DFT results

At the GW (G0W0@r²SCAN) level, ordered WSe0.5S1.5 (space group Pm, No. 6) shows a calculated band gap of 1.53 eV.

According to HSE, Zr2VTe6 (space group C2/m, No. 12) has a calculated band gap of 0.00 eV.

At the HSE level, BaFePu2N4 (space group Cmcm, No. 63) shows a calculated band gap of 0.00 eV.

At the HSE level, Bi2CdIrO8 (space group Cmmm, No. 65) shows a calculated band gap of 0.00 eV.

At the HSE level, Cs2Ti2S9 (space group R3, No. 146) shows a calculated band gap of 2.02 eV.

At the HSE level, CaMn2AsN (space group Cmcm, No. 63) shows a calculated band gap of 1.47 eV.

At the HSE level, Ba3SiP3 (space group Cmce, No. 64) shows a calculated band gap of 0.00 eV.

At the r²SCAN+rVV10 level, Rb2LiCaBr5 (space group Cmc21, No. 36) shows a calculated band gap of 4.94 eV.

At the GW (G0W0@r²SCAN) level, BiMg2O2(AsO4) (space group Cmcm) shows a calculated band gap of 5.81 eV.

According to r²SCAN+rVV10, K6PdAs2 (space group R-3m) has a calculated band gap of 0.11 eV.

At the HSE level, Yb2Pt2Pb (space group P4/mbm) shows a calculated band gap of 0.00 eV.

At the HSE level, Ag3Mg2RuO6 (space group C2/m) shows a calculated band gap of 1.87 eV.